Compound & Space group & Method & Result \\
\hline
Ba2IrH5 & No. 31 & HSE06 & computed Eg (direct) 1.32 eV \\
ScIrSi & No. 198 & PBE & ρ 7.97 g cm⁻³; energy relative to competing phases 306 meV atom⁻¹; cohesive energy (E_coh) 6.18 eV/atom; total density of states (TDOS) at EF 0.30 per eV per atom \\